crystal; space group; case; method; remark; result
Sn2Ru4TaY; No. 123; temperature: 300; r2SCAN meta-GGA; without scattering by electrons; "lattice thermal conductivity in its best direction at 300 K by the Boltzmann equation in r2SCAN 13.16 W/(m K); mean lattice thermal conductivity with one isotope of each element at 300 K by the Boltzmann equation in r2SCAN 13.75 W/(m K); lattice thermal conductivity along a at 300 K by the Boltzmann equation in r2SCAN 13.16 W/(m K); lattice thermal conductivity along b at 300 K by the Boltzmann equation in r2SCAN 13.16 W/(m K); lattice thermal conductivity along c at 300 K by the Boltzmann equation in r2SCAN 10.46 W/(m K)"
Be9Sb2SiTe8; No. 115; -; r2SCAN+rVV10; -; "lattice thermal conductivity in its best direction at 300 K by the Boltzmann equation in r2SCAN 44.87 W/(m K); rise in the lattice thermal conductivity in r2SCAN with dispersion forces at 300 K with one isotope of each element 56.0 %"
ZnBeTe2; P-4m2; temperature: 300, grain: 20; r2SCAN meta-GGA; -; "lattice thermal conductivity in its best direction at 300 K by the Boltzmann equation in r2SCAN 21.29 W/(m K); mean lattice thermal conductivity with one isotope of each element at 300 K by the Boltzmann equation in r2SCAN 22.03 W/(m K); share of the heat-carrying phonons' scattering that is by four-phonon collisions at 300 K by the Boltzmann equation in r2SCAN 10.9 %; free path beyond which half of the heat is carried at 300 K by the Boltzmann equation in r2SCAN 109.6 nm; lattice thermal conductivity along a at 300 K by the Boltzmann equation in r2SCAN 21.29 W/(m K); lattice thermal conductivity along b at 300 K by the Boltzmann equation in r2SCAN 21.29 W/(m K)"
Zn3LaSrNaO6; No. 1; -; r2SCAN meta-GGA; -; lattice thermal conductivity in its best direction at 300 K by the Boltzmann equation in r2SCAN 2.06 W/(m K)
Zn2CoGa3O8; R-3m; temperature: 300; r2SCAN meta-GGA; -; "lattice thermal conductivity in its best direction at 300 K by the Boltzmann equation in r2SCAN 28.09 W/(m K); mean lattice thermal conductivity with one isotope of each element at 300 K by the Boltzmann equation in r2SCAN 27.66 W/(m K); share of the heat-carrying phonons' scattering that is by four-phonon collisions at 300 K by the Boltzmann equation in r2SCAN 3.3 %; free path beyond which half of the heat is carried at 300 K by the Boltzmann equation in r2SCAN 208.3 nm; lattice thermal conductivity along a at 300 K by the Boltzmann equation in r2SCAN 26.63 W/(m K); lattice thermal conductivity along b at 300 K by the Boltzmann equation in r2SCAN 26.63 W/(m K)"
Sc2SeS2; No. 166; temperature: 300; r2SCAN+rVV10; -; "lattice thermal conductivity in its best direction at 300 K by the Boltzmann equation in r2SCAN 11.88 W/(m K); mean lattice thermal conductivity with one isotope of each element at 300 K by the Boltzmann equation in r2SCAN 8.64 W/(m K); share of the heat-carrying phonons' scattering that is by four-phonon collisions at 300 K by the Boltzmann equation in r2SCAN 9.4 %; free path beyond which half of the heat is carried at 300 K by the Boltzmann equation in r2SCAN 31.3 nm; lattice thermal conductivity along a at 300 K by the Boltzmann equation in r2SCAN 11.88 W/(m K); lattice thermal conductivity along b at 300 K by the Boltzmann equation in r2SCAN 11.88 W/(m K)"
Al2In2ZnHg3Cs4Te12; No. 5; -; r2SCAN meta-GGA; -; lattice thermal conductivity in its best direction at 300 K by the Boltzmann equation in r2SCAN 0.29 W/(m K)
Be4ZnTe5; No. 82; temperature: 300, grain: 20; r2SCAN meta-GGA; -; "lattice thermal conductivity in its best direction at 300 K by the Boltzmann equation in r2SCAN 22.79 W/(m K); mean lattice thermal conductivity with one isotope of each element at 300 K by the Boltzmann equation in r2SCAN 25.93 W/(m K); share of the heat-carrying phonons' scattering that is by four-phonon collisions at 300 K by the Boltzmann equation in r2SCAN 6.3 %; free path beyond which half of the heat is carried at 300 K by the Boltzmann equation in r2SCAN 175.4 nm; lattice thermal conductivity along a at 300 K by the Boltzmann equation in r2SCAN 22.79 W/(m K); lattice thermal conductivity along b at 300 K by the Boltzmann equation in r2SCAN 22.79 W/(m K)"